## InGaSb₂ (C222, no. 21), neutral gallium vacancy (site 2 of 2), 36 atoms/cell
GGA-PBEsol results
density of states N(E) averaged over approximately EF ± 0.4 eV: 0.428 states/eV per atom

## Pt4Pd3Ni (C2/m), neutral Pd vacancy (next to 2 Ni, 2 Pd and 8 Pt), 32-atom cell
GGA-PBEsol results
density of states N(E) averaged over approximately EF ± 0.4 eV: 1.492 states/eV per atom
spin polarization near EF: -15.44 %
cell spin magnetic moment: 6.501 μB
highest spin magnetic moment among all atomic sites: 0.792 μB

## Hf₂Ni₁₂Si₇ (P3̄, no. 147), gallium dopant on a silicon site (6-fold site), substituted fraction x = 1/14
r²SCAN results
remark: doubtful: the average over energy may be far from the value at the Fermi level itself, and can even change the other way
density of states N(E) averaged over approximately EF ± 0.4 eV: 0.465 states/eV per atom

## Sc3RuGa2Al2Zn (Amm2)
HISS results
density of states N(E) averaged over approximately EF ± 0.4 eV: 0.490 states/eV per atom
E_mix (ref. Sc₃RuGa₂Al₃ and Sc₃RuGa₂Zn₃, both P6̄2m): 0.931 meV atom⁻¹

## NaPt₃O₄ (Pm3̄n, no. 223), nitrogen dopant on an oxygen site, substituted fraction x = 1/16
GGA-PBEsol results
density of states N(E) averaged over approximately EF ± 0.4 eV: 0.293 states/eV per atom

## Mn₂Pt₅Zn (Pbam, no. 55)
SOGGA results
density of states N(E) averaged over approximately EF ± 0.4 eV: 0.531 states/eV per atom
spin polarization near EF: 48.48 %
highest spin magnetic moment among all atomic sites: 3.765 μB

## Sn₄SiGe₅ (Cm, no. 8)
LDA results
density of states N(E) averaged over approximately EF ± 0.4 eV: 0.068 states/eV per atom

## In₂Sb₂SeTe₅ (Cm, no. 8), neutral tellurium vacancy (site 3 of 5), 30 atoms/cell
SOGGA results
density of states N(E) averaged over approximately EF ± 0.4 eV: 0.206 states/eV per atom

## V₂Ir₃Al (P4/mmm, no. 123), indium dopant on an aluminum site, substituted fraction x = 1/4
HSE results
density of states N(E) averaged over approximately EF ± 0.4 eV: 0.595 states/eV per atom

## Sr₅Pb₃F (Fmmm, no. 69), neutral fluorine self-interstitial, 36 atoms/cell
r²SCAN results
density of states N(E) averaged over approximately EF ± 0.4 eV: 0.580 states/eV per atom

## HfTi₄NbN₆ (P4mm, no. 99)
HSE results
density of states N(E) averaged over approximately EF ± 0.4 eV: 0.325 states/eV per atom

## CoNi₅Cu₄ (P4/mmm, no. 123), zinc dopant on a copper site (site 2 of 2), 25% Zn-doped
OFR2 results
density of states N(E) averaged over approximately EF ± 0.4 eV: 0.998 states/eV per atom
spin polarization near EF: -27.41 %
cell spin magnetic moment: 2.976 μB
highest spin magnetic moment among all atomic sites: 1.770 μB